Computed values

Q: What does HSE06 give for FePdCu₂ (space group I4̄m2) (spiral order, spins rotating in 120° steps)?
A: The theoretical energy gap is 0.0 eV.

Q: What does BLYP give for rock-salt aluminum monophosphide?
A: The theoretical energy gap is 0.0 eV.
Experiment gives AlP (F-43m) a band gap of 2.43 eV.

Q: What does HSE06 give for Al₆P₃AsSb₂ (space group P3m1)?
A: The theoretical energy gap is 0.9 eV.

Q: What does LDA give for BeCd₃S₄ (space group I4̄2m)?
A: The theoretical energy gap is 1.4 eV.